RuNi3Y2 [R-3m] by r2SCAN meta-GGA → per-atom electron population of the occupied Y(4d) states 2.3, occupied Y 4d band center relative to the Fermi level -2.48 eV, per-atom electron population of the occupied Ni(3d) states 8.8, occupied Ni 3d band center relative to the Fermi level -1.92 eV, per-atom electron population of the occupied Ru(4d) states 7.5, occupied Ru 4d band center relative to the Fermi level -2.21 eV
2H-TaNaS2 by r2SCAN meta-GGA → per-atom electron population of the occupied Ta(5d) states 4.0, per-atom electron population of the occupied S(3p) states 4.7, occupied S 3p band center relative to the valence band maximum -4.79 eV
Ga2In2Ca3 [C2/m] by r2SCAN meta-GGA → per-atom electron population of the occupied In(5s) states 1.4, occupied In 5s band center relative to the Fermi level -5.26 eV, per-atom electron population of the occupied In(5p) states 2.8, occupied In 5p band center relative to the Fermi level -1.60 eV, per-atom electron population of the occupied Ga(4s) states 1.1, occupied Ga 4s band center relative to the Fermi level -6.64 eV
Sc2Pr2SrO7 [I4/mmm] by r2SCAN meta-GGA → per-atom electron population of the occupied Pr(5d) states 1.2, occupied Pr 5d band center relative to the valence band maximum -2.02 eV, per-atom electron population of the occupied Sc(3d) states 1.3, occupied Sc 3d band center relative to the valence band maximum -2.41 eV, per-atom electron population of the occupied O(2p) states 5.0, occupied O 2p band center relative to the valence band maximum -1.62 eV